DFT results

Formula, Case, Theory, Remark, Thermodynamic transition level ε(+2/+1) relative to the Ge valence band maximum [eV], Thermodynamic transition level ε(+2/0) relative to the Ge valence band maximum [eV], Thermodynamic transition level ε(+1/0) relative to the Ge valence band maximum [eV]
oxygen vacancy (V_O) in the vicinity of the GeO2/Ge(001) interface, "4.9 Å into the amorphous GeO2 from interface 2, at a site bonded to 2 Ge", TASK, one site in one model; one charge is only metastable; not converged with the cell's size; the same calculation in HSE06 missed its lab check, -0.31, -0.31, -0.32